Computed values

At the r2SCAN level, a Pt₈Ba₂Rb(111̄) slab (Cm) shows an E_surf of 1.01 J/m2.
According to HSE06+D3, CsGeBr3 (P212121) has a computed bandgap energy of 3.69 eV.
According to r2SCAN, an IrSiPo(100) slab (P2₁/c) has an E_surf of 0.68 J/m2.
According to r2SCANh, Sn₈Zn₇Cu₁₅PbAgS₃₂ (P1) has a formation energy ΔE_cp relative to the most competing phases of 24 meV atom⁻¹.
According to the study of a defect (r2SCAN+rVV10, against HSE06's band edges), interstitial H in Zn3BePoTe3 (R3m) has a defect formation energy at mid-gap under the most favorable growth conditions of 0.96 eV.
At the HSE06 with spin-orbit coupling where it matters, at 300 K level, Ti₂La₂SiO₉ (C2/m) shows a HSE06 electron DOS mass of 7.08 m_0.
At the r2SCAN level, a Ga₃Ag₅Te₈(001) slab (P4̄) (slab: large) shows a ΔE_ads(COOH) at the r²SCAN level of 0.02 eV, a ΔE_ads(HCOO) at the r²SCAN level of -0.39 eV and an adsorption energy of COOH relative to that of HCOO at the r²SCAN level of 0.41 eV.
According to PBEsol, a B2 IrHf(221) slab (Pm3̄m) has an E_surf of 1.83 J/m2.
According to HSE06, as a correction to r2SCAN+rVV10, the (010) surface of YBi2ScO8 (P2/c) (remark: about 1.6 eV less on a face of like energy) has an ionisation potential at the HSE06 level of 8.84 eV and a HSE06 electron affinity of the most stable surface of 6.49 eV.
At the r2SCAN level, AlCu₂Sr₂ (Immm) shows a G-modulus of 20 GPa and a Young's modulus E of 50 GPa.
At the r2SCAN level, PdY₂ (Pnma) shows a G-modulus of 20 GPa and a Young's modulus E of 55 GPa.
At the r2SCAN level, Ir₃Sc₂Li₃ (P4/mmm) shows a G-modulus of 45 GPa and a Young's modulus E of 112 GPa.
At the r2SCAN level, PbLu6Bi9Te24 (R3m) shows a formation energy per atom of -0.72 eV per atom.
At the r2SCAN+rVV10 level, ScMg₂SbN₄ (P2/c) shows a bulk modulus B of 183 GPa.
According to r2SCAN, Al₂SbP (I4̄2d) has a formation energy per atom of -0.47 eV per atom.
At the r2SCAN level, Rh2ZnTe (R-3m) shows a magnetic moment of 0.00 μB per atom.
According to RPA on RPBE's orbitals, for r2SCAN's lowest face, Ca2Tl3InN (R3m) has a surface formation energy calculated within the random-phase approximation (RPA) of 0.52 J/m2.
At the r2SCAN level, a K₄P₂O₆·4H₂O(011) slab (Cc) shows an E_surf of 0.41 J/m2.
At the r2SCAN level, a Hg₃PrTe(010) slab (Cmcm) (slab: large) shows a ΔE_ads(OOH) at the r²SCAN level of 4.42 eV.
At the r2SCAN level, an In₇NbSb₈(110) slab (F4̄3m) (remark: on (110), C next to In, H to In and Sb) shows a r2SCAN activation energy for CH₄ dissociation from the gas phase of 2.29 eV, a r2SCAN E_act for CH₄_ads dissociation of 2.38 eV and a CH₄ dissociation TS energy (r2SCAN) of 2.29 eV.
According to r2SCAN+U, WFe₂MgSr₆O₁₄ (P4) (remark: the magnetic order is undecided) has a largest atomic magnetic moment of 3.68 μB, a μ_0M_s of 0.30 T and a min(E_non-FM) − E_FM of 0.0 meV per magnetic atom.
At the r2SCAN level, AlMg₂Ge₂P₅ (C222₁) shows a crystal density of 2.87 g/cm3, a formation energy ΔE_cp relative to the most competing phases of 14 meV atom⁻¹ and a crystal binding energy relative to isolated atoms of 3.63 eV per atom.
According to r2SCAN, Ti₃AlSiN₆ (P2₁/m) has a G-modulus of 128 GPa and a Young's modulus E of 316 GPa.
According to HSE06, Sn₃HfMg₂I₁₄ (P1) has a formation energy per atom of -0.85 eV per atom.